Ge(IO$_3$)$_4$ [No. 2] by r2SCAN+rVV10 → minimum iodine–oxygen bond distance d$_{min}$ 1.77 Å, minimum germanium–oxygen bond distance d$_{min}$ 1.88 Å
MgMoRh$_6$ [No. 123] by r2SCAN → minimum Rh–Rh interatomic distance 2.66 Å, minimum molybdenum–rhodium bond distance d$_{min}$ 2.68 Å, minimum magnesium–rhodium bond distance d$_{min}$ 2.72 Å
Pd$_3$Au$_2$In$_8$ [No. 65] by r2SCAN → minimum gold–indium bond distance d$_{min}$ 2.78 Å, minimum palladium–indium bond distance d$_{min}$ 2.79 Å
CaHgP$_2$O$_7$ [No. 2] by r2SCAN → minimum phosphorus–oxygen bond distance d$_{min}$ 1.51 Å, minimum mercury–oxygen bond distance d$_{min}$ 2.30 Å, minimum calcium–oxygen bond distance d$_{min}$ 2.36 Å
La$_4$MnGa$_{12}$ [No. 229] by r2SCAN → minimum manganese–gallium bond distance d$_{min}$ 2.73 Å, minimum Ga–Ga interatomic distance 2.83 Å, minimum lanthanum–gallium bond distance d$_{min}$ 3.16 Å
Y2GeSi [Pmc21] by r2SCAN → minimum germanium–silicon bond distance d$_{min}$ 2.56 Å, minimum yttrium–silicon bond distance d$_{min}$ 2.96 Å
LaCeH$_2$Se$_2$ [No. 187] by r2SCAN → minimum cerium–hydrogen bond distance d$_{min}$ 2.36 Å, minimum lanthanum–hydrogen bond distance d$_{min}$ 2.36 Å, minimum cerium–selenium bond distance d$_{min}$ 3.09 Å
triclinic C11H8AgN3O3S [No. 2] by r2SCAN+rVV10 → minimum carbon–hydrogen bond distance d$_{min}$ 1.08 Å, minimum carbon–oxygen bond distance d$_{min}$ 1.23 Å, minimum carbon–nitrogen bond distance d$_{min}$ 1.33 Å, minimum C–C interatomic distance 1.37 Å, minimum oxygen–sulfur bond distance d$_{min}$ 1.45 Å, minimum silver–nitrogen bond distance d$_{min}$ 2.22 Å
C$_{28}$H$_{28}$N$_2$O$_4$ [No. 2] by r2SCAN+rVV10 → minimum hydrogen–oxygen bond distance d$_{min}$ 1.01 Å, minimum carbon–hydrogen bond distance d$_{min}$ 1.08 Å, minimum carbon–nitrogen bond distance d$_{min}$ 1.29 Å, minimum carbon–oxygen bond distance d$_{min}$ 1.34 Å, minimum C–C interatomic distance 1.37 Å, minimum oxygen–nitrogen bond distance d$_{min}$ 1.38 Å
Ra$_2$MgPuO$_6$ [No. 225] by r2SCAN → minimum plutonium–oxygen bond distance d$_{min}$ 2.08 Å, minimum magnesium–oxygen bond distance d$_{min}$ 2.16 Å, minimum radium–oxygen bond distance d$_{min}$ 2.99 Å
Mg$_2$WMoO$_6$ [No. 14] by r2SCAN+U → minimum tungsten–oxygen bond distance d$_{min}$ 1.92 Å, minimum magnesium–oxygen bond distance d$_{min}$ 2.02 Å, minimum molybdenum–oxygen bond distance d$_{min}$ 2.10 Å
Y3In2Al [P4/mmm] by r2SCAN → minimum yttrium–aluminum bond distance d$_{min}$ 3.15 Å, minimum yttrium–indium bond distance d$_{min}$ 3.24 Å
CsIn7S9 [Pmmn] by r2SCAN+rVV10 → minimum indium–sulfur bond distance d$_{min}$ 2.42 Å, minimum cesium–sulfur bond distance d$_{min}$ 3.38 Å
CaTi2O5 [Cmcm] by r2SCAN → minimum titanium–oxygen bond distance d$_{min}$ 1.67 Å, minimum calcium–oxygen bond distance d$_{min}$ 2.24 Å
CeAuSiH [No. 164] by r2SCAN → minimum silicon–hydrogen bond distance d$_{min}$ 1.68 Å, minimum gold–silicon bond distance d$_{min}$ 2.49 Å, minimum cerium–hydrogen bond distance d$_{min}$ 2.53 Å, minimum cerium–gold bond distance d$_{min}$ 3.18 Å
Eu2(CO3)3 [C2] by r2SCAN → minimum carbon–oxygen bond distance d$_{min}$ 1.27 Å, minimum europium–oxygen bond distance d$_{min}$ 2.40 Å
CuAu$_5$Si [No. 123] by r2SCAN → minimum gold–silicon bond distance d$_{min}$ 2.55 Å, minimum Au–Au interatomic distance 2.84 Å, minimum copper–gold bond distance d$_{min}$ 2.84 Å
Y2CoP [P21/m] by r2SCAN → minimum cobalt–phosphorus bond distance d$_{min}$ 2.42 Å, minimum yttrium–cobalt bond distance d$_{min}$ 2.84 Å
CdSnSbAs [No. 24] by r2SCAN+rVV10 → minimum tin–arsenic bond distance d$_{min}$ 2.65 Å, minimum cadmium–arsenic bond distance d$_{min}$ 2.67 Å, minimum cadmium–antimony bond distance d$_{min}$ 2.79 Å
CuFe$_2$Ti$_3$(PO$_4$)$_6$ [No. 1] by r2SCAN+U → minimum phosphorus–oxygen bond distance d$_{min}$ 1.48 Å, minimum titanium–oxygen bond distance d$_{min}$ 1.86 Å, minimum copper–oxygen bond distance d$_{min}$ 1.90 Å, minimum iron–oxygen bond distance d$_{min}$ 2.05 Å
Y$_2$Pd$_4$InGe$_3$ [No. 115] by r2SCAN → minimum palladium–germanium bond distance d$_{min}$ 2.40 Å, minimum palladium–indium bond distance d$_{min}$ 2.64 Å, minimum yttrium–germanium bond distance d$_{min}$ 3.19 Å
anti-Ruddlesden-Popper Ba$_4$Sb$_2$O [No. 139] by r2SCAN+rVV10 → minimum barium–oxygen bond distance d$_{min}$ 2.62 Å, minimum barium–antimony bond distance d$_{min}$ 3.50 Å
Mg$_{14}$GaSi [No. 187] by r2SCAN → minimum Mg–Mg interatomic distance 3.06 Å, minimum magnesium–silicon bond distance d$_{min}$ 3.06 Å, minimum magnesium–gallium bond distance d$_{min}$ 3.11 Å
TiNbPdCu [No. 99] by r2SCAN → minimum titanium–palladium bond distance d$_{min}$ 2.65 Å, minimum palladium–copper bond distance d$_{min}$ 2.66 Å, minimum niobium–copper bond distance d$_{min}$ 2.67 Å
KBiMgSe$_3$ [No. 11] by r2SCAN+rVV10 → minimum magnesium–selenium bond distance d$_{min}$ 2.55 Å, minimum bismuth–selenium bond distance d$_{min}$ 2.74 Å, minimum potassium–selenium bond distance d$_{min}$ 3.32 Å
SrCa2SbN [P4/mmm] by r2SCAN → minimum calcium–nitrogen bond distance d$_{min}$ 2.44 Å, minimum strontium–nitrogen bond distance d$_{min}$ 2.57 Å, minimum strontium–antimony bond distance d$_{min}$ 3.45 Å
AgMn(SeO$_4$)$_2$ [No. 12] by r2SCAN → minimum selenium–oxygen bond distance d$_{min}$ 1.61 Å, minimum manganese–oxygen bond distance d$_{min}$ 1.87 Å, minimum silver–oxygen bond distance d$_{min}$ 2.39 Å
NaRa4CuO4(CO3)2 [I-42m] by r2SCAN → minimum carbon–oxygen bond distance d$_{min}$ 1.28 Å, minimum copper–oxygen bond distance d$_{min}$ 1.85 Å, minimum sodium–oxygen bond distance d$_{min}$ 2.31 Å, minimum radium–oxygen bond distance d$_{min}$ 2.81 Å
BiAsS$_3$ [No. 62] by r2SCAN+rVV10 → minimum arsenic–sulfur bond distance d$_{min}$ 2.27 Å, minimum bismuth–sulfur bond distance d$_{min}$ 2.80 Å
GdCu$_2$Si$_2$ [No. 139] by r2SCAN → minimum Si–Si interatomic distance 2.36 Å, minimum copper–silicon bond distance d$_{min}$ 2.38 Å, minimum gadolinium–silicon bond distance d$_{min}$ 3.06 Å
MgZn$_4$(Se$_2$O$_4$)(Se$_2$O$_5$)$_2$(SeO$_3$)$_2$ [No. 1] by r2SCAN → minimum selenium–oxygen bond distance d$_{min}$ 1.65 Å, minimum zinc–oxygen bond distance d$_{min}$ 1.96 Å, minimum magnesium–oxygen bond distance d$_{min}$ 1.99 Å
La$_4$RhGe [No. 11] by r2SCAN → minimum lanthanum–rhodium bond distance d$_{min}$ 2.84 Å, minimum lanthanum–germanium bond distance d$_{min}$ 3.13 Å